(100)-oriented Hf1 N6 Ti5 surface (C2/m), 6.5 Å thick layer
functional: PBE
density of states within about 0.2 eV of the Fermi level: 0.380 states/eV per atom

(100)-oriented C1 N5 Zr6 surface (C2/m), 14.5 Å thick layer
functional: PW91
density of states within about 0.2 eV of the Fermi level: 0.350 states/eV per atom

(010)-oriented C1 N2 Ta3 surface (Amm2), 18.3 Å thick layer
functional: PBEsol
density of states within about 0.2 eV of the Fermi level: 0.350 states/eV per atom

(101)-oriented Cr2 In1 surface (I4/mmm), 8.6 Å thick layer
functional: r²SCAN+rVV10
density of states within about 0.2 eV of the Fermi level: 0.656 states/eV per atom

Fe2 Ga1 Pr1 Sb1 (I4mm)
functional: LDA
remark: doubtful
density of states within about 0.2 eV of the Fermi level: 0.998 states/eV per atom

L10 NiFe
functional: PBEsol
density of states within about 0.2 eV of the Fermi level: 0.639 states/eV per atom
mean Fermi velocity: 4.558 10⁵ m/s
spin polarisation near the Fermi level: -48.17 %
largest spin moment on one atom: 2.683 μB
expt.: Fe0.5Ni0.5 (alloy, Fm-3m): ordered moment = 2.54 μB (single crystal, for Fe, 300 K, disordered, neutron scattering)

Au2CuSn3 (P-3m1), (10-10) surface, 7.4 Å film
functional: r2SCAN
density of states within about 0.2 eV of the Fermi level: 0.533 states/eV per atom

(0001)-oriented Ir1 Mn3 surface (P6_3/mmc), 6.0 Å thick layer
functional: LDA
remark: doubtful
density of states within about 0.2 eV of the Fermi level: 1.664 states/eV per atom

copper, (111) slab, roughly 8 Å in thickness, outermost Cu sites occupied by Au
functional: LDA (VWN)
density of states within about 0.2 eV of the Fermi level: 0.283 states/eV per atom

(010)-oriented ordered ZrSi0.5Ge0.5 surface (Pmn2_1), 14.0 Å thick layer
functional: PBEsol
density of states within about 0.2 eV of the Fermi level: 0.509 states/eV per atom

(100)-oriented La1 Sc1 Si1 surface (I4/mmm), 8.7 Å thick layer
functional: PBE
density of states within about 0.2 eV of the Fermi level: 1.493 states/eV per atom

(11-20)-oriented C2 Si1 Ta1 surface (R3m), 4.8 Å thick layer
functional: r2SCAN
density of states within about 0.2 eV of the Fermi level: 0.247 states/eV per atom

(10-10)-oriented ordered Zr0.5Ti0.5N surface (R-3m), 4.5 Å thick layer
functional: PBE
density of states within about 0.2 eV of the Fermi level: 0.473 states/eV per atom

(010)-oriented Ba2 Cu1 O3 surface (Immm), 6.2 Å thick layer
functional: PBEsol
density of states within about 0.2 eV of the Fermi level: 0.325 states/eV per atom

IrSn4 (Ccce), (110) surface, 11.3 Å film
functional: r2SCAN
density of states within about 0.2 eV of the Fermi level: 0.356 states/eV per atom

C1 Hf1 N1 Ti1 (R3m)
functional: PBE
density of states within about 0.2 eV of the Fermi level: 0.295 states/eV per atom
mean Fermi velocity: 6.738 10⁵ m/s

(010)-oriented Hf1 N2 Nb1 surface (C2/m), 6.1 Å thick layer
functional: PBE
density of states within about 0.2 eV of the Fermi level: 0.577 states/eV per atom

Au2 Ti1 (I4/mmm)
functional: PBE
density of states within about 0.2 eV of the Fermi level: 0.565 states/eV per atom
mean Fermi velocity: 2.246 10⁵ m/s
spin polarisation near the Fermi level: 39.11 %
largest spin moment on one atom: 0.264 μB

(100)-oriented ordered PdGe0.5Si0.5 surface (Pmn2_1), 5.2 Å thick layer
functional: PBE
density of states within about 0.2 eV of the Fermi level: 0.376 states/eV per atom

(001)-oriented α-NaHg surface, 5.3 Å thick layer
functional: PBEsol
density of states within about 0.2 eV of the Fermi level: 0.383 states/eV per atom

(11-20)-oriented ordered Hf0.5Zr0.5Se2 surface (R-3m), 5.0 Å thick layer
functional: rev-vdW-DF2
remark: doubtful
density of states within about 0.2 eV of the Fermi level: 0.180 states/eV per atom

MgYGa (P-62m), (10-10) surface, 12.3 Å film
functional: LDA
density of states within about 0.2 eV of the Fermi level: 0.697 states/eV per atom

Mo3 Nb1 Ta1 Ti1 (Cmm2)
functional: PBE
density of states within about 0.2 eV of the Fermi level: 0.888 states/eV per atom

B33 NiTi (Cmcm)
functional: LDA
density of states within about 0.2 eV of the Fermi level: 0.689 states/eV per atom

(11-20)-oriented C1 N1 Nb2 surface (P3m1), 4.9 Å thick layer
functional: PBEsol
density of states within about 0.2 eV of the Fermi level: 0.361 states/eV per atom

TiSi (Fm-3m), (110) surface, 8.9 Å film
functional: PBEsol
density of states within about 0.2 eV of the Fermi level: 0.691 states/eV per atom

cobalt, (0001) slab, roughly 14 Å in thickness, outermost Co sites occupied by Ag
functional: PBE
density of states within about 0.2 eV of the Fermi level: 0.766 states/eV per atom
spin polarisation near the Fermi level: -59.23 %
largest spin moment on one atom: 1.604 μB

(11-20)-oriented C1 S1 Ta2 surface (R-3m), 8.1 Å thick layer
functional: PBEsol
density of states within about 0.2 eV of the Fermi level: 0.486 states/eV per atom

Sc2Al (P63/mmc), (10-10) surface, 12.6 Å film
functional: r2SCAN
density of states within about 0.2 eV of the Fermi level: 0.841 states/eV per atom

(100)-oriented Pd1 Si2 Ti1 surface (Pmn2_1), 9.8 Å thick layer
functional: LDA
density of states within about 0.2 eV of the Fermi level: 0.469 states/eV per atom

orthorhombic OsB2 (Pmmn), (100) surface, 5.8 Å film
functional: r2SCAN
density of states within about 0.2 eV of the Fermi level: 0.310 states/eV per atom

(111)-oriented ruthenium surface (Fm-3m), 4.4 Å thick layer
functional: LDA
density of states within about 0.2 eV of the Fermi level: 1.429 states/eV per atom